intermetallic Na3In3Sn5 (No. 215), (221) facet by r2SCAN+rVV10 -> surface energy per unit area 0.59 J/m^2
Ni3Ga2Ge (P6/mmm) by r2SCAN -> calculated band gap 0.00 eV
GeSbSe4 (No. 8) by r2SCAN+rVV10 -> magnetization M 0.00 Bohr magnetons per atom
lithium copper telluride LiCuTe (No. 216) by HSEsol -> calculated band gap 1.93 eV